First-principles data

Within B3LYP-D4/C-PCM, the third transition state in the aqueous cleavage of the Si-Si bond of SiF2-Si on an edge of a ten-atom cage cut from silicon and capped with H, as on a (100) face (a cluster model of silicon) by OH⁻ with N(CH3)4⁺ (3 further explicit waters, etchant at 1 mol/L, its parts already together, associative path; at this point: H transfer) is found to have a Si-Si distance (bond to the leaving group) of 4.185 Å and a magnitude of the imaginary frequency of 683 cm-1.
gold ad-atom on a free-standing BiOCl sheet one layer thick was studied in r²SCAN+rVV10+SOC (remark: a shallow level, mostly set by the cell's size; depends on the cell's size; the same atoms are lower as another defect; one charge is never the lowest in HSE06 (negative U); such values missed their lab check), where its transition level above valence band (+1/0) equals 2.75 eV, its transition level below conduction band (+1/0) equals 0.09 eV and its transition level relative to the vacuum level (+1/0) equals -4.98 eV.